[GGA-PBE] CoPdNi2 (C2/m), +1% uniaxial strain along [100]: density of states within about 0.2 eV of the Fermi energy = 1.266 states/eV per atom, mean Fermi velocity ⟨vF⟩ = 2.535 10⁵ m/s, spin polarisation near the Fermi level = -76.13 %, maximum local spin moment = 1.838 Bohr magnetons, E_strain = 0.843 meV/atom, σ_uniaxial (tensile > 0) = 2.473 GPa
[PW91] MnFeGe4 (I422), +2% biaxial strain in the (100) plane, other dimensions held: density of states within about 0.2 eV of the Fermi energy = 0.580 states/eV per atom
[LDA] In₂GaPAs₂ (Immm), at p = 2 GPa: density of states within about 0.2 eV of the Fermi energy = 0.515 states/eV per atom
[GFN1-xTB (tight binding)] NbMoS4 (P-6m2), +1.5% uniaxial strain along [11-20], other dimensions held: density of states within about 0.2 eV of the Fermi energy = 0.755 states/eV per atom, E_strain = 1.631 meV/atom, σ_uniaxial (tensile > 0) = 1.870 GPa
[LDA] HfWO₅ (Amm2) (remark: doubtful): density of states within about 0.2 eV of the Fermi energy = 0.101 states/eV per atom
[LDA] YAg₄In (F-43m), -1% (001) biaxial strain (remark: doubtful): density of states within about 0.2 eV of the Fermi energy = 0.080 states/eV per atom
[GGA-PBEsol] AgAl (R-3m), +1.2% (0001) biaxial strain: density of states within about 0.2 eV of the Fermi energy = 0.337 states/eV per atom, mean Fermi velocity ⟨vF⟩ = 10.09 10⁵ m/s, E_strain = 2.277 meV/atom, mean in-plane stress σ∥ (positive = tensile) = 2.011 GPa
[WC] CsCl-type LaHg, -1.5% (001) biaxial strain: density of states within about 0.2 eV of the Fermi energy = 1.426 states/eV per atom, mean Fermi velocity ⟨vF⟩ = 3.225 10⁵ m/s